Simulation summary

hexagonal HgZn6O7 (P6_3) was studied in HSE06, where its magnetization M equals 0.00 μ_B/atom.
Within r²SCAN, monoclinic Sc4N3H3 (C2/m) is found to have a magnetization M of 0.00 μ_B/atom.